We ran rev-vdW-DF2//r2SCAN+rVV10 on the ligand transfer F* + SiCl(CH3)3 → Cl* + SiF(CH3)3, which hands Cl to a top Zr atom (originally bonded to 5 F and 3 O) on F-covered monoclinic ZrO2(-111), 18.0 F atoms/nm² (surface unit cell of 1.33 nm²) (remark: r2SCAN+rVV10 missed its lab check on barriers; a lower path may exist; other bonds change too; the product has a lower form; the starting site has a lower form; the surface is metastable, as it has a lower form) and found that its effective barrier including desorption, defined as the largest rise from any state to a later state is 1.29 eV.
When the ligand transfer F* + SiCl2(CH3)2 → Cl* + SiFCl(CH3)2, which hands Cl to a top Al atom (originally bonded to 2 O and 2 F) on fluorinated α-Al2O3 (0001) surface with an F coverage of 10.2 nm⁻² (surface unit cell of 1.37 nm²) is calculated with RPBE//r2SCAN+rVV10 (remark: r2SCAN+rVV10 missed its lab check on barriers; a more strongly bound state lies off this path; the starting site has a lower form), the effective barrier including desorption, defined as the largest rise from any state to a later state is 0.81 eV.
We ran HSE06-D3(BJ)//r2SCAN+rVV10 with a ωB97M-V cluster correction on the etch step (*O)3Si(OH) + HF(g) + H2O(g) → (*O)2SiF(OH) + *OH + H2O(g) (HF breaking the Si-O back bond, with H2O as the proton's relay) on a-SiO2 with a free-OH surface coverage of 1.4 groups/nm² (Si site with initial Si-O bond lengths of 1.62, 1.63, 1.65 and 1.66 Å, cleavage of the 1.66 Å bond, 1.45 nm² surface cell) (remark: r2SCAN+rVV10 missed its lab check on barriers; one patch of a glass that a learned potential made; one site of one small amorphous model; other bonds change too; the surface is metastable, as it has a lower form) and found that its overall reaction barrier, taken as the greatest climb from any state to a later one on the energy profile including desorption is 0.67 eV.
When outward diffusion of F at the stepped Rh(211) surface (1.4 F atoms/nm², from its most stable site up to 2.15 Å deep to that on the surface) is calculated with rev-vdW-DF2 (remark: not checked against measurements; a host atom moved far off its site; the saddle leads to a state with a displaced host atom), the overall electronic energy barrier (w/o ZPVE) is 0.01 eV, the barrier zero-point correction ΔZPE is -0.01 eV and the attempt frequency at 300 °C is 4.2e+12 s⁻¹.
When inward hopping of O atoms at the RhAl(110) surface with Al/Rh termination (1.3 oxygen atoms nm⁻², surface to subsurface (depth ≤ 2.15 Å), most stable site in each region) is calculated with rev-vdW-DF2 (remark: not checked against measurements), the overall electronic energy barrier (w/o ZPVE) is 3.32 eV, the barrier zero-point correction ΔZPE is -0.01 eV and the attempt frequency at 300 °C is 3.8e+12 s⁻¹.
We ran ωB97M-V//r2SCAN+rVV10 on the reaction O-H* + ZrCp(NMe2)3 → O-Zr(C5H5)(NMe2)2* + HNMe2 (first ligand exchange) on amorphous HfO2 with 6.7 OH per nm² (1.19 nm² cell) (remark: r2SCAN+rVV10 missed its lab check on barriers; a barrierless path may exist; one patch of a glass that a learned potential made; other bonds change too; the path ends above the lowest product, and the step's own rise may be far lower) and found that its energetic span of the reaction path, desorption included (largest rise from any state to a later one) is 0.69 eV.
When the ligand transfer F* + B(NMe2)3 → NMe2* + BF(NMe2)2, which hands NMe2 to a top Ga atom (originally bonded to 3 F and 2 O) on fluorinated β-Ga2O3(010), with 11.6 F per nm² (1.37 nm² cell) is calculated with rev-vdW-DF2//r2SCAN+rVV10 (remark: r2SCAN+rVV10 missed its lab check on barriers; a lower path may exist; a more strongly bound state lies off this path; the surface is metastable, as it has a lower form), the effective barrier including desorption, defined as the largest rise from any state to a later state is 0.86 eV.